Calculated properties

When the Si_Mo substitutional defect at the (112) symmetric [1-10]-tilt grain boundary in C11b MoSi2 (substituting on the most compressed Mo site, one antisite atom per 0.82 nm²) is calculated with r2SCAN meta-GGA (remark: not checked against measurements; the antisite atom relaxes over 1 Å off that site), the segregation energy relative to a substitutional site in bulk MoSi2 (negative = favorable segregation) is -2.31 eV.